{"formula": "hcp manganese", "case": "ISPIN = 1", "xc": "r2SCAN", "theoretical density [g/cm³]": 8.76, "cohesive energy [eV per atom]": 2.69, "total DOS at the Fermi energy [per eV per atom]": 1.205, "measured": "Mn (I-43m): cohesive energy 285 kJ/mol (sublimation enthalpy); Mn (α, I-43m): density 7.43 g/cm³ (298 K)"}
{"formula": "MgInAsTe", "sg": "Pmn21", "xc": "r2SCAN+rVV10", "theoretical density [g/cm³]": 4.64, "energy relative to competing phases [meV per atom]": 40, "cohesive energy [eV per atom]": 3.16}
{"formula": "germanium disulfide", "sg": "P4₂/nmc", "case": "ISPIN = 1", "xc": "r2SCAN+rVV10", "theoretical density [g/cm³]": 3.42, "cohesive energy [eV per atom]": 3.78, "measured": "GeS2 (phase not stated): density 2.9 g/cm³, cohesive energy 3.63 eV per atom (heats of formation)"}
{"formula": "VEuNd₂Se₆", "sg": "P3̄m1", "xc": "r2SCAN", "theoretical density [g/cm³]": 6.07, "energy relative to competing phases [meV per atom]": 217, "total DOS at the Fermi energy [per eV per atom]": 0.40}